Calculated properties

When an O atom (bonded to 2 In and 1 Ga; 2.50 Å from the defect) at an O vacancy (charge 0; the missing O was bonded to 2 In and 1 Ga; nearest metals Ga at 1.6 Å, In at 1.8 Å, In at 2.4 Å, Ga at 3.4 Å and In at 3.6 Å) in low-density amorphous InGaZnO4 (4.75 g/cm³) is calculated with DFT (r2SCAN) (remark: such values missed their lab check; a learned potential made the glass), the quadrupole coupling C_Q of ¹⁷O is 5.59 MHz and the field-gradient asymmetry η is 0.25.